Simulation summary

* AgFeGa4Se8 [C2]: DFT-PBE density of states within about 0.4 eV of the Fermi level 0.359 states/eV per atom, spin polarisation near the Fermi level -4.68 %, largest spin moment on one atom 3.224 μB